Simulation summary

* Pb5Zr4TiO15 [Cm], (001) surface: r²SCAN (remark: perhaps lowered by a distortion) surface energy 0.94 J/m²
* Fe₃Co₄Al(001) surface [P4/mmm]: r²SCAN surface energy 2.78 J/m²
* Zn₃₂Ta₁₅NbO₇₂ [P3]: r²SCAN net moment 0.00 μB per atom
* CaPdZn [Pnma]: BEEF-vdW calculated band gap 0.00 eV
* ReTe2 [P-1]: derived from HSE06, and from the study of doping limits (r2SCAN+rVV10, against HSE06's band edges) span between the two doping limits 2.33 eV
* MgGa₂Te₄ [I-4]: HSE06 calculated band gap 2.18 eV
* Ca₁₆HfGe₁₅O₄₈(010) surface [P-1]: r²SCAN surface energy 1.37 J/m²
* CaZrN₂ [R-3m]: r²SCAN energy of formation -1.77 eV per atom
* ThSi2-type YSi2 [I41/amd], interstitial O: r²SCAN binding energy of one added O atom 3.33 eV, volume that one added O atom takes up 8.4 Å³, change of the cell's net moment with one O atom added 0.00 μB
* W₁₈Si₃₆C [P-4m2], no spin: r²SCAN density 9.84 g/cm³, cohesive energy 6.00 eV/atom, states at Fermi level 0.144 per eV per atom
* Zr₃TiMo₈O₃₂ [C2], gap: own, wavelength: 589, thickness: 500: r²SCAN calculated height of the onset of absorption above the band gap 0.16 eV, calculated Kane energy of the transition across the least direct gap 0.00 eV, refractive index at 589 nm 2.33, birefringence at 589 nm 0.212
* K₂AuSb [Cmcm]: r2SCAN+rVV10 density 5.01 g/cm³, energy above competing phases -37 meV/atom, cohesive energy 2.70 eV/atom